compound	symmetry	theory	E_form [eV per atom]
tetragonal Cu3Ag	I4/mmm, No. 139	AM05	0.1